Simulation summary

## La₂YScS₆ (P2₁/c, no. 14)
r2SCAN results
one-dimensional r.m.s. amplitude of vibration of lanthanum atoms at 0 K: 0.040 Å
one-dimensional r.m.s. amplitude of vibration of yttrium atoms at 0 K: 0.039 Å
one-dimensional r.m.s. amplitude of vibration of scandium atoms at 0 K: 0.046 Å
one-dimensional r.m.s. amplitude of vibration of sulfur atoms at 0 K: 0.054 Å

## SrSnS₂ (P2₁/c, no. 14), conduction electrons
HSE06 + spin-orbit coupling results
Seebeck coefficient at 600 K and a carrier concentration of 1e+18 cm⁻³: -576 μV K⁻¹
Seebeck coefficient at 600 K and a carrier concentration of 1e+19 cm⁻³: -379 μV K⁻¹
Seebeck coefficient at 600 K and a carrier concentration of 1e+20 cm⁻³: -193 μV K⁻¹
Seebeck coefficient at 600 K and a carrier concentration of 1e+21 cm⁻³: -60 μV K⁻¹

## WOF4 (I4)
r2SCAN results
remark: signs depend on the cell's orientation
SHG coefficient d33: -6.45 pm/V
SHG coefficient d31: -1.11 pm/V

## RbH₃P₂O₆ (P1̄, no. 2)
r2SCAN results
remark: without LO-TO splitting
highest phonon wavenumber at q = 0 (without LO–TO splitting): 2891 cm^-1

## langasite-type STGS, hole-type charge carriers
r2SCAN + spin-orbit coupling results
remark: The holes are so heavy that they may hop rather than move in bands, which the calculation assumes
Seebeck coefficient at 600 K and a carrier concentration of 1e+18 cm⁻³: 798 μV K⁻¹
Seebeck coefficient at 600 K and a carrier concentration of 1e+19 cm⁻³: 600 μV K⁻¹
Seebeck coefficient at 600 K and a carrier concentration of 1e+20 cm⁻³: 402 μV K⁻¹
Seebeck coefficient at 600 K and a carrier concentration of 1e+21 cm⁻³: 202 μV K⁻¹

## c-sodium tetraselenophosphate
HSE06 results
clamped-ion dielectric permittivity ε(∞): 4.61
real part of the refractive index: 2.15
optical birefringence: 0.000
sub-gap reflectivity R: 0.133
electronic contribution to the polarizability: 25.4 Å³ per formula unit

## ordered Ga₀.₅Al₀.₅Sb (P4̄m2, no. 115)
r2SCAN results
single-axis r.m.s. amplitude of vibration of Al at 0 K: 5.4 pm
single-axis r.m.s. amplitude of vibration of Al at 300 K: 10.4 pm
single-axis r.m.s. amplitude of vibration of Ga at 0 K: 4.5 pm
single-axis r.m.s. amplitude of vibration of Ga at 300 K: 10.5 pm
single-axis r.m.s. amplitude of vibration of Sb at 0 K: 3.9 pm
single-axis r.m.s. amplitude of vibration of Sb at 300 K: 9.7 pm

## MgZrSe₃ (P2₁/m, no. 11), at a temperature of 300 K
r2SCAN+rVV10 results
median mean free path Λ of thermal energy carriers: 25 nm
median vg of heat-carrying phonons: 2.1 km/s
median relaxation time τ of the heat carriers: 11 ps

## BeSiAsP (Cc, no. 9)
r2SCAN + spin-orbit coupling results
S_undoped(600 K): -114 μV K⁻¹
S_undoped(900 K): -50 μV K⁻¹

## Zn2P2Se6 (R-3)
r2SCAN+rVV10 results
highest lattice vibrational frequency: 484 cm^-1
⟨ωph⟩: 180 cm^-1
first-moment Debye temperature: 345 K
widest gap in the phonon density of states: 119 cm^-1
phonon zero-point energy EZP: 33.4 meV/atom
gravimetric heat capacity at constant volume (298 K): 0.343 J/(g K)

## Cu₂Ge₂AsP₃ (C2, no. 5), at a temperature of 600 K
r2SCAN results
frequency at which the normalised accumulated lattice thermal conductivity for 100 nm crystallites reaches 50%: 62 cm^-1
frequency at which the normalised accumulated lattice thermal conductivity for 100 nm crystallites reaches 90%: 134 cm^-1

## nickel tellurite (Pnma, no. 62)
r2SCAN+U and HSE06 results
ν of the strongest IR band: 599 cm^-1
absolute infrared intensity of the most intense band: 659 km/mol
sum of IR intensities: 3756 km/mol
highest longitudinal-optic (LO) polar mode frequency: 728 cm^-1

## TlBSe₃ (Cc, no. 9)
r2SCAN + spin-orbit coupling results
remark: The undoped crystal's own electrons and holes change the coefficient by 10 μV/K or more up to 10¹⁸ per cm³ at 900 K, and the second set's often at heavier doping and lower temperature too. Those values hang on the gap, and on giving electrons and holes the same relaxation time. r2SCAN usually makes a gap too narrow. HSE06 gives these bands a gap of 1.56 eV
intrinsic electrical conductivity divided by the relaxation time at 600 K: 0.00018 ×10¹⁸ per Ω m s
intrinsic electrical conductivity divided by the relaxation time at 900 K: 0.010 ×10¹⁸ per Ω m s

## Zn₂Ti₃O₈ (C2/m, no. 12), conduction electrons
HSE06 + spin-orbit coupling results
max. power factor/τ (T = 300 K): 6.2 ×10¹⁰ W/(m K² s)
max. power factor/τ (T = 600 K): 17 ×10¹⁰ W/(m K² s)
max. power factor/τ (T = 900 K): 30 ×10¹⁰ W/(m K² s)

## CaAl₂As₂O₇ (R32, no. 155)
r2SCAN results
largest component of the Pockels tensor: 0.95 pm/V
largest product of the cubed refractive index and the Pockels coefficient: 5.30 pm/V
largest electro-optic n³r normalised to the permittivity along the field: 0.67 pm/V

## Bi₂MnSnO₆ (R3, no. 146), at a temperature of 300 K
r2SCAN+U results
median mean free path Λ of thermal energy carriers: 33 nm
median vg of heat-carrying phonons: 2.1 km/s
median relaxation time τ of the heat carriers: 12 ps